Computed values

With r²SCAN, we obtain for tetragonal Ba2Ag4Au3In [P-4m2, tetragonal] a bare conduction-electron plasma energy E_p of 4.07 eV, an unscreened plasma energy (minimum over polarisation directions) of 3.95 eV, an energy of the lowest-lying plasmon of 7.54 eV, a Q_LSP (−ε′/ε″) at 633 nm of 1.1, a total solar absorptance of an opaque surface of 33 % and a T_vis of a 10 nm film of 42 %.

Calculations on high-temperature LiTa3O8 [Pmma, orthorhombic] with r²SCAN yield an average electron effective mass of 0.92 mₑ.

Calculations on rhombohedral Mg2Ni3Sn2 [R3m, rhombohedral] with r²SCAN yield a density of states at the Fermi energy including spin-orbit interaction of 0.50 per eV per atom.

Calculations on monoclinic Rb2MnCr2Se6 [C2/m, monoclinic] with r²SCAN+rVV10 yield a Se 4p PDOS per atom integrated over occupied states of 4.7 and a band center ε_4p − E_VBM of occupied Se states of -2.74 eV.

With r²SCAN+rVV10, we obtain for trigonal WMoSeS3 [P3m1, trigonal] a computed minimum vertical gap between the valence and conduction bands of 0.80 eV and a computed E_g^SOC of 0.57 eV.

Calculations on rhombohedral Eu2Pd3Si [R-3m, rhombohedral] with r²SCAN yield a μ_0M of 1.46 T and a spin polarization at E_F of 44 %.

With r²SCAN, we obtain for tetragonal SrSc4Ag5 [P4/mmm, tetragonal] a spectral reflectance R(λ) at 450 nm of 37 %, a spectral reflectance R(λ) at 550 nm of 39 %, a spectral reflectance R(λ) at 633 nm of 46 % and a spectral reflectance R(λ) at 650 nm of 47 %.

Calculations on MnGe3Br8 [R-3m] with r²SCAN+U+rVV10 yield a max. atomic-sphere spin moment m_s of 4.57 Bohr magnetons.